* La2Ge (I4/mmm): r2SCAN meta-GGA heat of formation -0.73 eV per atom
* Ga2 Ir2 Li2 Nb1 Ta1 (R3m, rhombohedral): r²SCAN+rVV10 heat of formation -0.65 eV per atom
* Cu2 Sb1 Se4 Tl1 (P3₁21, trigonal): r²SCAN+rVV10 heat of formation -0.21 eV per atom
* O4 Ti1 V1 (Cmmm, orthorhombic): r2SCAN meta-GGA heat of formation -2.94 eV per atom
* Ge3 Mg1 Te5 Zn1 (R3m, rhombohedral): r²SCAN+rVV10 heat of formation -0.29 eV per atom
* N1 Sc2 Sn1 (P3̄m1, trigonal): r2SCAN meta-GGA heat of formation -1.30 eV per atom
* LBO (LiB₃O₅): r2SCAN meta-GGA heat of formation -2.59 eV per atom; vs experimental value: formation enthalpy -1113.7 kcal/mol for Li2B6O10 (polycrystal, 298 K, solution calorimetry)
* Ga3 Si1 Ti1 V11 (Cm, monoclinic): GGA-PBEsol heat of formation -0.29 eV per atom
* Ge1 Pd5 Sb1 (P4/mmm, tetragonal): vdW-DF-cx heat of formation -0.45 eV per atom
* Ni1 O4 Pd3 (Fmmm, orthorhombic): r²SCAN+U heat of formation -0.75 eV per atom
* Be1 Ge1 Te1 Zr2 (P6̄m2, hexagonal): r²SCAN+rVV10 heat of formation -0.90 eV per atom
* Cu2 I3 Rb1 (Cmcm, orthorhombic): r²SCAN+rVV10 heat of formation -0.69 eV per atom
* Mn1 O4 Pt3 (Pm3̄n, cubic): r²SCAN+U heat of formation -0.81 eV per atom
* B2 Be1 Co2 (P4/mbm, tetragonal): r2SCAN meta-GGA heat of formation -0.28 eV per atom
* Cu4 In2 Sn1 (Cmcm, orthorhombic): r2SCAN meta-GGA heat of formation -0.02 eV per atom
* Ag2 Cd1 Ge1 Te4 (I4̄, tetragonal): r²SCAN+rVV10 heat of formation -0.17 eV per atom
* HgGaAsS (Pmn21): r²SCAN+rVV10 heat of formation -0.36 eV per atom
* O4 Pt1 V1 (P4̄2₁m, tetragonal): r²SCAN+U heat of formation -1.63 eV per atom
* Hg2 In1 Pb1 (P4/mmm, tetragonal): r2SCAN meta-GGA heat of formation 0.04 eV per atom
* Cu6 In3 Lu2 O12 Sc1 (R3̄, rhombohedral): r²SCAN+U heat of formation -2.04 eV per atom
* Mg5 Rh6 Tl1 (Immm, orthorhombic): r2SCAN meta-GGA heat of formation -0.41 eV per atom
* Ga2 Hg1 Te2 (P6̄m2, hexagonal): r²SCAN+rVV10 heat of formation -0.28 eV per atom
* Hg1 Mo3 Se6 (C2/m, monoclinic): r²SCAN+rVV10 heat of formation -0.65 eV per atom
* I3 K1 Mg1 (Pnma, orthorhombic): r²SCAN+rVV10 heat of formation -1.41 eV per atom